1. Pt2VO6 (space group I4/m), temperature: 300, grain: 50: Boltzmann equation in PET-OMat, on a structure that the potential relaxed and DFT didn't relative weight of the Wigner coherence term in κ_lat at room temperature (BTE with an ML interatomic potential) 0.72 %, four-phonon scattering fraction for heat-carrying phonons at room temperature (BTE, MLIP) 3.2 %, Λ at κ_cum/κL = 0.5 (MLP-based phonon BTE, 300 K) 226.9 nm, 300 K lattice thermal conductivity (LTC) along a from the Peierls–Boltzmann equation using a machine-learned potential 17.65 W/m-K, κ_lat along the b axis at room temperature from the phonon Boltzmann equation with a machine-learned potential 17.65 W/m-K, c-axis phonon thermal conductivity κph at room temperature (Boltzmann transport equation, MLFF) 46.38 W/m-K